| Compound | Case | Theory | Result |
|---|---|---|---|
| [WF2(OH)2(H2O)2] dissolved in water | distorted octahedral shape, total spin S = 1 | B3LYP-D4/C-PCM with no outer waters | O-H bond length of the most positive H 0.973 Å; zero-point energy 210.6 kJ/mol; coordination number of W 6 |
| monoanion [VO(C6H5O7)(OH)(H2O)]⁻ in water solution | distorted octahedral, singlet, ligand bound by 1 alcohol O and 2 carboxyl O, protonated at carboxyl O; ligand, in any protonation state: citrate | B3LYP-D4/C-PCM with no outer waters | O-H bond length of the most positive H 0.972 Å; zero-point energy 423.0 kJ/mol; coordination number of V 6 |